Calculated properties

Crystal  Symmetry  Method  Calculated bandgap energy [eV]  observed
Sc2ZrCo  P4/mmm  r2SCAN  0.0  -
RbKCa2Sb2  P4mm  HSE06  2.2  -
zircon-type YVO4  -  GW (G₀W₀@r2SCAN)  5.2  band gap = 3.8 eV
Mg4Ag2Al  R-3m  r2SCAN  0.0  -
AgScNpSe4  Imma  HSE06  1.8  -
Na2PdSeS  Cmc2_1  r2SCAN  1.0  -
BaSi(BO3)2  R-3  HSE06  6.7  -
LaPt2O4  I4_1/a  HSE06  0.0  -
BaAu2GeS4  C222_1  r2SCAN  1.3  -
AgIrF5  C2/c  HSE06  2.0  -
Ta6O13(TeO3)2  P6_3/m  HSE06  4.4  -
Sr2ZrVO6  Pnma  r2SCAN+U  1.0  -
Y2OS2  P2_1/c  HSE06  3.6  -
Cs2TlAlH6  Fm-3m  r2SCAN  1.5  -
Fe4O5F3  P1  HSE06  1.4  -
EuHgPb  P6_3mc  HSE06  0.0  -